{"formula": "TaNi2Se3", "sg": "P21/m", "xc": "r²SCAN+rVV10", "bulk interlayer spacing [Å]": 6.30, "minimum interatomic separation between neighbouring layers [Å]": 3.53}